Q: What does r2SCAN on HSE06 geometries give for a tungsten atom occupying an indium lattice site in InGaZnO4 in P2/m, #10 (Ga and Zn ordered in rows, charge +2, spin 1/2, on the In site with 6 O at a mean 2.19 Å, about Ci symmetry, nucleus: Zn with 4 O at 1.96 to 2.06 Å, 3.58 Å from the atom with the most spin, mean of 2 alike) (remark: sensitive to the k-mesh; the isotropic part lacks core polarization)?
A: The a_iso(⁶⁷Zn) is 4.70 MHz and the axial hyperfine parameter b(⁶⁷Zn) (where A∥ = a + 2b) is 0.28 MHz.

Task: estimate the r²SCAN result for an O atom (bonded to 3 In; 3.06 Å from the defect) at an O vacancy with one H 2.4 Å away (charge -1; as H on metal; the missing O was bonded to 1 In and 3 Zn; the metals nearest to the vacant site are In at 1.7 Å, Zn at 1.8 Å, Zn at 2.0 Å, Zn at 2.3 Å and In at 3.3 Å) in amorphous indium-zinc oxide (1:3 In:Zn) (remark: such values missed their lab check; a learned potential made the glass; it may ionize in a larger cell; metals trap two of the electrons, and in HSE06 such forms are almost never as stable as charge +1).
Answer: ¹⁷O C_Q 4.67 MHz and asymmetry parameter η of the electric field gradient tensor 0.81

Q: What does r2SCAN molecular dynamics give for the recoil ejection of Cl from the surface of amorphous SiO2 bearing OH, reconstructed and then loaded with 2.8 HCl per square nanometre (kick along the outward normal to the Cl atom, which has no covalent bonds to the surface and lies 0.25 Å below the highest atom, 1.45 nm² cell at 0 K) (remark: not checked against measurements; may be off, as the trajectory didn't conserve energy well; a learned potential made the glass)?
A: The estimated kinetic energy of outward center-of-mass motion of escaped HCl for a recoil of 1.915 eV is 0.03 eV.

Q: What does r2SCAN ΔSCF on r2SCAN+rVV10 geometries give for a surface O atom (bonded to 2 Hf, and to B of the adsorbate; 0.2 Å below the adsorbate-free surface's top heavy atom) beside reacted B2H6 (rearranged) on HfO2(001) (monoclinic, fluorinated, bridging F: 7.6 nm⁻²) (surface concentration Γ = 0.95 nm⁻²) (remark: its lab check passed, but had no case like this; one of several forms of this termination; the surface is metastable, as it has a lower form; other products may be lower)?
A: The O 1s BE (vs. E_vac of the adsorbate-free surface, one-point calibration to experiment) is 537.02 eV, the O 1s BE shift from the substrate signal is 0.58 eV, the initial-state part of BE(O 1s) − BE(substrate O 1s) is 0.01 eV and the O 1s core-level shift from the substrate line (final-state part only) is 0.57 eV.

Q: What does r2SCAN+rVV10//rev-vdW-DF2 give for the reaction (CH3)2NNH2* → N(CH3)2* + NH2* on Rh(111) precovered with 2.5 Me-amd per nm² (1.57 nm² cell, Me-amd: N,N'-dimethylacetamidinate) (remark: the same calculation in rev-vdW-DF2 missed its lab check on clean surfaces' barriers; any barrier to entering the layer is left out; the slab's lower magnetic state isn't used)?
A: The TS energy vs. gas-phase reactant is -0.89 eV.

Q: What does r2SCAN with a full core hole give for an O atom (neighbours Zn at 1.84 Å (which has 4 O), Zn at 1.87 Å (5 O), Zn at 1.93 Å (5 O)) in amorphous In-Ga-Zn oxide (In:Ga:Zn = 1:3:6) (defect-free, quenched sample 8, 1 eV broadening, energy scale calibrated to ZnO's measured peak) (remark: such values missed their lab check; a learned potential made the glass)?
A: The E_onset (O K-edge, σ = 0.25 Mb) is 531.79 eV, the O K-edge XAS centroid (528–548 eV) is 538.76 eV, the 1st peak energy in O K-XANES (of 3 peaks) is 534.8 eV, the energy of the 2nd of 3 peaks in the O K-edge XANES is 541.4 eV and the position of the 3rd of 3 oxygen K-edge X-ray absorption peaks is 543.7 eV.

Task: estimate the r²SCAN result for an In atom (bonded to 6 O; 3.99 Å from the defect) at interstitial H (charge -1; as H on metal; nearest metals In at 1.8 Å, In at 3.1 Å, In at 3.4 Å, In at 3.5 Å and In at 3.5 Å) in a-InGaZnO (In:Ga:Zn = 4:1:1) (remark: not checked against measurements; a learned potential made the glass; usually not the lowest form at this charge; without the cell's charged background, about 0.2 eV higher per unit of positive charge; with the core hole its sign may differ).
Answer: initial-state ΔBE(In 1s) vs. the In mean in the defect-free film 0.13 eV and initial-state ΔBE(In 1s) vs. the same atom without the defect -0.03 eV

Task: estimate the rev-vdW-DF2 result for AlBr2I on Al-terminated ZrAl3(110) with the ZrAl₃-type (D0₂₃) structure (remark: this method missed its lab check on binding energies).
Answer: ΔG of adsorption at 200 °C and a pressure of 10 Pa, harmonic adsorbate model -1.13 eV, ΔG of adsorption at 300 °C and a pressure of 10 Pa, harmonic adsorbate model -0.87 eV and ΔG of adsorption at 400 °C and a pressure of 10 Pa, harmonic adsorbate model -0.60 eV

Q: What does r²SCAN give for the recoil ejection of Si2Br5 from the surface of initially bare Si(100), with buckled dimers (p(2×2)), then modified (added Br: 13.5 per nm²) (kick along the outward normal to the group Si2Br5 as a whole, which has 1 Si-Si bond to the surface and whose Si lies 3.48 Å below the highest atom, 1.18 nm² cell at 0 K) (remark: this method missed its lab check on differences between elements' cohesive energies)?
A: The neutral Si2Br5 removal energy at frozen geometry is 2.25 eV.

Task: estimate the result of a mean-field microkinetic model on RPBE//rev-vdW-DF2 (worse than guessing on published processes) for a W(110) substrate under thermal ALD cycles of tungstenocene dihydride followed by CH3CH2OH (doses: 10 Pa for 2 s then 100 Pa for 10 s, with 5 s purges) (remark: this model missed its lab check; the precursor already loosens a ligand as it lands; the model has no sink for the precursor's carbon, so any that stays limits growth; no growth of W, with solid C favoured; that may be false, as this functional puts deposition too far uphill).
Answer: net W GPC at 100 °C 0.00 atoms/nm², net W GPC at 200 °C 0.00 atoms/nm², net W GPC at 300 °C 0.00 atoms/nm² and net W GPC at 400 °C 0.00 atoms/nm²

Q: What does r²SCAN give for Hf on Ga's site near the interface of amorphous HfO2 on amorphous InGa3Zn2O8 (6.2 Å into the amorphous InGa3Zn2O8 from interface 1, at a site bonded to 5 O) (remark: one site in one model; shallow levels aren't counted)?
A: The thermodynamically stable charge state for all Fermi levels in the gap of amorphous InGa3Zn2O8 is 1 e.

Q: What does HSE06 ΔSCF give for an O atom (bonded to 2 Si at 1.60 to 1.61 Å with an angle of 162°; 4.4 Å from the defect's centre; 1.8 Å into the amorphous SiO2 from the interface) at a Si dangling bond (backed by three Si, a centre of the Pb family) (charge +1; 1.5 Å into the Si from the interface) in a stack of SiO2 on Si(111) (model 2) (remark: atoms' shifts narrowly missed their lab check; one small model of the interface)?
A: The defect-induced shift in the O 1s binding energy of the same atom is 0.37 eV.

Task: estimate the r²SCAN result for a defect pair of an aluminum vacancy and a silicon atom occupying an aluminum lattice site in rhombohedral perovskite LaAlO3 (q = -2).
Answer: QTAIM charge of a single O atom 0.3 Å away from the defect centre -1.48 e, QTAIM charge of a single La atom 2.6 Å away from the defect centre 2.15 e, average Bader charge of 2 O atoms 2.6 Å from the defect center -1.57 e, q_Bader(O) at 2.7 Å from the defect centre (mean of 2 atoms, lower-valued of 2 distinct sets there) -1.57 e, mean net Bader charge of 2 oxygen atoms located 2.7 Å from the center of the defect (algebraically higher of 2 site types there) -1.45 e and average Bader charge of 2 O atoms 2.9 Å from the defect center -1.45 e

Q: What does HSE give for a defect pair of the oxygen self-interstitial and a germanium atom occupying a lanthanum lattice site in hexagonal La2O3 (charge +2, spin 1/2, about C1 symmetry, nucleus: O with 1 O at 1.32 Å and 5 La at 2.61 to 3.20 Å, 1.32 Å from the atom with the most spin)?
A: The isotropic ¹⁷O HFCC is -33.5 MHz, the ¹⁷O anisotropic hfi parameter (A∥ − a)/2 is -65.8 MHz, the ¹⁷O nuclear quadrupole coupling e²Qq/h is -14.2 MHz, the ηQ is 0.89, the integrated spin magnetization in the atom's Voronoi volume is 0.364 electrons and the Ns↑ − Ns↓ in the atom's PAW sphere is 0.006 electrons.

Task: estimate the PBEsol (partly with r2SCAN force constants) + T-matrix and Boltzmann transport result for a cadmium atom occupying an indium lattice site in cubic In2O3 (C2 site of the In sublattice, net charge -1, 1x10^20 defects per cm^3, ignoring scattering by free electrons and holes) (remark: the same calculation in r2SCAN missed its lab check on dopants that give free carriers; the defect's scattering is probably a little low).
Answer: κ_lat(200 K) 20.8 W/m·K, κ_lat(400 K) 8.95 W/m·K and κ_lat(600 K) 5.97 W/m·K

Task: estimate the r²SCAN result for a Ga atom (bonded to 4 O; 2.73 Å from the defect) at interstitial H (charge -1; as a hydroxyl; nearest metals Ga at 2.4 Å, Ga at 2.6 Å, In at 2.6 Å, Ga at 2.7 Å and In at 3.0 Å) in amorphous indium-gallium oxide (1:2 In:Ga) (remark: such values missed their lab check; a learned potential made the glass; metals trap two of the electrons, and in HSE06 such forms are almost never as stable as charge +1).
Answer: nuclear quadrupole coupling constant C_Q of ⁷¹Ga 12.0 MHz and asymmetry parameter η of the electric field gradient tensor 0.61

Task: estimate the harmonic transition-state theory on optB88-vdW//rev-vdW-DF2 result for the reaction SiHCl3* → SiCl3* + H* on Ru/Si-terminated CsCl-type RuSi(110) precovered with 3.1 PF3 per nm² (0.97 nm² cell) (remark: the same calculation in rev-vdW-DF2 missed its lab check on clean surfaces' barriers; may be too fast, as any rise to the separated fragments isn't counted).
Answer: log10 k_fwd (s⁻¹) at 200 °C 7.2, log10 k_fwd (s⁻¹) at 300 °C 7.9, log10 k_fwd (s⁻¹) at 400 °C 8.4 and log10(sr) at 300 °C, with sr the reactive sticking coefficient without blocking by the layer -3.0

Q: What does HSE06 on r2SCAN+rVV10 geometries give for wurtzite Zn0.67Mg0.33O doped with Ga (4.17% of cation sites), charge-compensated by cation vacancies (2.08% of cation sites) (zero stress, one Zn29Mg16Ga2O48 SQS supercell, best unconstrained minimum-energy path found for switching 48 f.u.)?
A: The theoretical band gap Eg (at the transition state) is 3.26 eV.

Task: estimate the r2SCAN on r2SCAN+rVV10 geometries result for a Cl atom (in ClH2Si; bonded to Si) of reacted SiH2Cl2 (split into ClH2Si (on As) and Cl (on Ga)) on bare In0.5Ga0.5As(110) (coverage 0.69 per nm²) (remark: the alloy is an ordered stand-in; other products may be lower).
Answer: net Bader charge of the chlorine atom in the ground state -0.76 e, Bader charge on core-ionised Cl, counting the hole's positive charge -0.04 e and ΔN_Bader of the adsorbate (core-hole state minus ground state, overestimates charge transfer) 0.44

Q: What does rev-vdW-DF2 give for the reaction Ni(CH3CH(CH2)NCHCHNCH(CH3)CH3)* → Ni* + CH3CH(CH2)NCHCHNCH(CH3)CH3* on Al-terminated NiAl(100)?
A: The stretched Ni-N bond length in the TS geometry (bond breaking) is 3.02 angstrom, the TS imaginary mode frequency with a frozen slab (absolute value) is 86 1/cm, the q_ads(TS), net Bader charge is -4.00 e and the ZPE correction to the forward barrier is -0.05 eV.

Task: estimate the TASK on r2SCAN geometries result for MgZnO2 (Pmc2₁) with 6.25% In substitution for Mg (1.3×10²¹ cm⁻³) (ordered alloy, neutral dopants in a periodic supercell, undoped r2SCAN lattice parameters, without SOC) (remark: not checked against measurements).
Answer: VBM shift upon doping, with host-core alignment -0.029 eV, band-unfolding weight of the VBM state 98 %, indium character of the valence band edge 0.2 %, dopant-induced CB edge shift (host-core reference) -0.430 eV, Bloch character retained by the conduction band edge 90 % and In contribution to the conduction band minimum 13 %

Task: estimate the r2SCAN + T-matrix and Boltzmann transport result for substitutional rhenium in C in Fd-3m, #227 (net charge: +1, unpaired electrons: 2, free-carrier scattering omitted) (remark: this method missed its lab check on dopants that give free carriers; leaves out scattering by the defect's spin or reorientation).
Answer: κph (T = 300 K, n_def = 1 × 10¹⁷ cm⁻³) 2310 W/m·K, 300 K lattice thermal conductivity at a defect density of 1E18 cm-3 2140 W/m·K, lattice thermal conductivity κl (300 K, 1e19 defects/cm³) 1370 W/m·K and κph (T = 300 K, N_def = 1 × 10²⁰ cm⁻³) 399 W/m·K

Q: What does r2SCAN ΔSCF on r2SCAN+rVV10 geometries give for an O atom (bonded to C and Si, and to Ge of the surface) of intact adsorbed SiMe3(OMe) on pristine p(2×2)-reconstructed Ge(100) with buckled dimers (surface concentration Γ = 0.78 nm⁻²) (remark: not checked against measurements)?
A: The core-level O 1s binding-energy shift (relative to O bonded to C and Si in gaseous SiMe3(OMe)) is 0.34 eV, the initial-state part of the O 1s shift (relative to O bonded to C and Si in gaseous SiMe3(OMe)) is 2.73 eV and the final-state (screening) part of the O 1s shift (relative to O bonded to C and Si in gaseous SiMe3(OMe)) is -2.39 eV.

Task: estimate the HSE result for a defect pair of a germanium atom occupying an yttrium lattice site and an aluminum atom occupying an yttrium lattice site in C-type Y2O3 (charge 0, spin 1/2, on the Y site with 6 O at a mean 2.28 Å and the Y site with 6 O at a mean 2.28 Å, about C1 symmetry, nucleus: Al with 4 O at 1.82 to 1.89 Å, part of the defect, 3.87 Å from the atom with the most spin) (remark: this charge is never the stable one; the isotropic part lacks core polarization).
Answer: smallest-magnitude principal value of the ²⁷Al hyperfine tensor 0.13 MHz, ²⁷Al principal hyperfine constant Aii (middle in magnitude) -0.38 MHz and principal ²⁷Al hyperfine coupling of largest magnitude 0.54 MHz